Simulation summary

formula	space group	theory	remark	result
monoclinic Ag2Al2SSe3	C2	MACE-MPA-0 (machine-learned potential)	-	polycrystalline shear modulus in the Voigt-Reuss-Hill approximation 16.43 GPa; Young's modulus (Voigt–Reuss–Hill average) 44.59 GPa; ν (Hill average) 0.357; vL (polycrystal) 4.018 km/s; S-wave velocity of the polycrystalline material 1.897 km/s; Debye temperature from elastic wave velocities 218.9 K
tetragonal MgPt2Al	P4/mmm	PET-OMAD-S (machine-learned potential)	-	polycrystalline shear modulus in the Voigt-Reuss-Hill approximation 72.02 GPa; Young's modulus (Voigt–Reuss–Hill average) 188.4 GPa; C11 249.7 GPa; C12 115.8 GPa; C13 132.8 GPa; C33 212.5 GPa
tetragonal CuZn2AlS4	I-42m	PET-OMAD-S (machine-learned potential)	-	polycrystalline shear modulus in the Voigt-Reuss-Hill approximation 33.84 GPa; Young's modulus (Voigt–Reuss–Hill average) 89.08 GPa; C11 107.7 GPa; C12 66.33 GPa; C13 67.77 GPa; C33 108.6 GPa
In2GaAl2Sb5	I-4m2	SevenNet-l3i5 (machine-learned potential)	-	polycrystalline shear modulus in the Voigt-Reuss-Hill approximation 15.08 GPa; Young's modulus (Voigt–Reuss–Hill average) 39.89 GPa; C11 62.18 GPa; C12 22.28 GPa; C13 29.31 GPa; C33 51.12 GPa
orthorhombic Mn5Ga	Cmmm	MACE-MPA-0 (machine-learned potential)	doubtful: it relaxed to a cell whose proportions differ from the given one's by over 8%	polycrystalline shear modulus in the Voigt-Reuss-Hill approximation 74.10 GPa; Young's modulus (Voigt–Reuss–Hill average) 192.5 GPa; ν (Hill average) 0.299; vL (polycrystal) 5.663 km/s; S-wave velocity of the polycrystalline material 3.033 km/s; Debye temperature from elastic wave velocities 442.6 K
rhombohedral Li3TaSSe3	R3m	MACE-MPA-0+D3(BJ) (machine-learned potential)	-	polycrystalline shear modulus in the Voigt-Reuss-Hill approximation 7.00 GPa; Young's modulus (Voigt–Reuss–Hill average) 17.83 GPa; C11 20.18 GPa; C12 5.61 GPa; C13 11.57 GPa; C33 23.17 GPa
tetragonal NbW3	P4/mmm	PET-OMAD-S (machine-learned potential)	-	polycrystalline shear modulus in the Voigt-Reuss-Hill approximation 97.82 GPa; Young's modulus (Voigt–Reuss–Hill average) 260.5 GPa; C11 386.5 GPa; C12 195.3 GPa; C13 190.9 GPa; C33 391.9 GPa
tetragonal CuAu2Zn	I-4m2	MACE-MPA-0 (machine-learned potential)	-	polycrystalline shear modulus in the Voigt-Reuss-Hill approximation 14.52 GPa; Young's modulus (Voigt–Reuss–Hill average) 41.91 GPa; C11 133.8 GPa; C12 132.1 GPa; C13 106.6 GPa; C33 156.4 GPa